We ran r²SCAN on Zr4SbC2As (space group P-6m2, No. 187) (remark: doubtful: the average over energy may be far from the value at the Fermi level itself, and can even change the other way) and found that its near-Fermi-level density of states (DOS, window half-width ≈ 0.2 eV) is 0.515 states/eV per atom.

When Sn3S3Se2Te (space group P3m1, No. 156) (with the lattice vectors of Zr3S3Se2Te) is calculated with DFT-LDA, the near-Fermi-level density of states (DOS, window half-width ≈ 0.2 eV) is 0.192 states/eV per atom.

When Mo2AlRh (space group Cmmm, No. 65) (with the lattice vectors of Mo2IrRh) is calculated with SCAN, the near-Fermi-level density of states (DOS, window half-width ≈ 0.2 eV) is 0.665 states/eV per atom and the mean magnitude of the group velocity on the Fermi surface is 3.989 10⁵ m/s.

When HfRh4Zn2Ga (space group P4/mmm, No. 123) is calculated with GGA-PBEsol, the near-Fermi-level density of states (DOS, window half-width ≈ 0.2 eV) is 0.205 states/eV per atom, the modulus of rigidity (Hill average) is 88.26 GPa, the VRH Young's modulus is 232.0 GPa, the elastic modulus C11 is 326.7 GPa, the elastic modulus C12 is 121.2 GPa and the elastic modulus C13 is 170.8 GPa.

When Co4AlIn2Ge (space group Pmmm, No. 47) ((001) in-plane biaxial strain of +4.5%, no out-of-plane cell relaxation) is calculated with optB88-vdW, the near-Fermi-level density of states (DOS, window half-width ≈ 0.2 eV) is 0.558 states/eV per atom, the DOS spin polarization near EF is 23.20 % and the max. atomic spin moment ms is 0.683 μ_B.

When BaNiRhP2 (space group I-4m2, No. 119) is calculated with HSE, the near-Fermi-level density of states (DOS, window half-width ≈ 0.2 eV) is 0.587 states/eV per atom.

We ran HSE on V2MoFe (space group Fm-3m) and found that its near-Fermi-level density of states (DOS, window half-width ≈ 0.2 eV) is 0.250 states/eV per atom, its modulus of rigidity (Hill average) is 132.7 GPa, its VRH Young's modulus is 338.1 GPa, its elastic modulus C11 is 502.0 GPa, its elastic modulus C12 is 122.3 GPa and its elastic modulus C44 is 104.1 GPa.

When BaAu2Sn2 (space group I4/mmm, No. 139) is calculated with WC, the near-Fermi-level density of states (DOS, window half-width ≈ 0.2 eV) is 0.465 states/eV per atom.

We ran HSE on BaPdZnGa (space group R3m) and found that its near-Fermi-level density of states (DOS, window half-width ≈ 0.2 eV) is 0.431 states/eV per atom and its mean magnitude of the group velocity on the Fermi surface is 6.701 10⁵ m/s.

We ran GGA-PBEsol on PdGa3 (space group Cmcm) (remark: doubtful: it relaxed to a cell whose proportions differ from the given one's by over 8%) and found that its near-Fermi-level density of states (DOS, window half-width ≈ 0.2 eV) is 0.300 states/eV per atom.

We ran GAM on HfTa2CN2 (space group Immm) and found that its near-Fermi-level density of states (DOS, window half-width ≈ 0.2 eV) is 0.284 states/eV per atom.

We ran r²SCAN on L12 PtNi3 (space group Pm-3m) (+1% biaxial strain in the (001) plane) and found that its near-Fermi-level density of states (DOS, window half-width ≈ 0.2 eV) is 1.234 states/eV per atom, its mean magnitude of the group velocity on the Fermi surface is 2.963 10⁵ m/s, its DOS spin polarization near EF is -74.60 %, its max. atomic spin moment ms is 0.889 μ_B, its E(ε) − E(0) is 2.233 meV/atom and its average in-plane stress (tensile positive) is 2.868 GPa.